First-principles data

Q³ α-cristobalite SiO2(101) surface (4.9 SiOH nm⁻²), band of the O-H stretch of weakly hydrogen-bonded OH bonded to Si (the higher in wavenumber of 2 such; 2 modes per cell) at the reacting site after the step O-H* + HfCl4 → O-HfCl3* + HCl, 1.6 nm² per periodic cell by r2SCAN+rVV10 (remark: such values missed their lab check in r2SCAN+rVV10; the product may have lower forms; rough for a hydrogen-bonded group) → band position with Morse anharmonic correction 3589 cm-1
β-Si3N4(0001) with 6.0 NH2 and 6.0 NH per nm², band of the N-H stretch of weakly hydrogen-bonded NH bonded to two Si (9 modes per cell), 1.5 nm² cell by r2SCAN+rVV10 (remark: such values missed their lab check in r2SCAN+rVV10; rough for a hydrogen-bonded group) → band position with Morse anharmonic correction 3221 cm-1